First-principles data

When a surface Ru atom (bonded to H and 9 Ru; level with the adsorbate-free surface's top heavy atom; one of 2 alike) beside the adsorbed product of the step OMe* → H2C=O* + H* (earlier: OMe is adsorbed alone) on pristine ruthenium (0001) substrate (0.99 nm⁻² coverage) is calculated with r2SCAN+rVV10 (remark: the product may have lower forms), the internuclear distance of the ruthenium-hydrogen bond is 1.92 Å, the min. Ru-Ru bond distance is 2.57 Å and the maximum Ru–Ru bond length is 2.74 Å.